Computed values

Pd3Bi2Sb2 in C2/m by r2SCAN -> permittivity at 633 nm (ε1) -12, permittivity at 633 nm (ε2) 20
V2W3 in P-1 by r2SCAN -> width of hyperbolic range 0.00 eV, mean interband ε2 from 800 to 2500 nm 41
Cs2VIBr5 in I4mm by r2SCAN+U+rVV10 -> effective density of valence states at 300 K 5.2e+19 per cm³, distance to the next valence band of its spin 0.00 eV, distance to the valence top of the other spin 0.01 eV
CaPt3Al5 in Cmcm by r2SCAN -> reflectance (450 nm) 42 %, reflectance (550 nm) 62 %, reflectance (633 nm) 70 %, reflectance (650 nm) 71 %
Hf2TiAu in P4/mmm by r2SCAN -> unscreened plasma energy of free electrons 3.31 eV, least unscreened plasma energy over polarisations 2.76 eV, lowest plasmon 14.44 eV, plasmonic quality −ε1/ε2 at 633 nm 0.34, sunlight absorbed by an opaque piece 39 %, daylight through a 10 nm film 20 %
Bi4V2O11 in P-1 by r2SCAN -> field gradient Vzz (V) -3.56 ×10²¹ V/m², field gradient's asymmetry (V) 0.49, quadrupole coupling size (V) 4.48 MHz, highest NQR line (V) 0.935 MHz
CsSrNp2O7 in C2/m by r2SCAN+U -> mean Bader charge (Cs) 0.90 e, mean Bader charge (Sr) 1.65 e, mean Bader charge (Np) 2.75 e, mean Bader charge (O) -1.15 e
Y4AsP2 in Cmcm by r2SCAN -> states at the Fermi level 0.47 per eV per atom
FeGe(BO3)2 in P-1 by r2SCAN+U -> electron density of states mass 7.7 m_e, effective density of conduction states at 300 K 5.3e+20 per cm³, distance to the next conduction band of its spin 0.15 eV, hole mass 30 m_e, hole density of states mass 17 m_e, effective density of valence states at 300 K 1.8e+21 per cm³
V6W3Ru in P21/m by r2SCAN -> volume 14.0 Å³ per atom
ammonium hexachloropalladate(IV) in Fm-3m by r2SCAN+rVV10 -> electron density of states mass 1.3 m_e, effective density of conduction states at 300 K 3.7e+19 per cm³, distance to the next conduction band 0.88 eV, hole mass 1.8 m_e, hole density of states mass 7.6 m_e, effective density of valence states at 300 K 5.3e+20 per cm³
MnFeSi in Pnma by r2SCAN -> mean Bader basin volume (Mn) 11.1 Å³, mean Bader basin volume (Fe) 11.7 Å³, mean Bader basin volume (Si) 13.9 Å³